1. SrSn2Te3 (space group Immm), (100) surface, 9.1 Å film: BEEF-vdW ionization potential (IP) 4.43 eV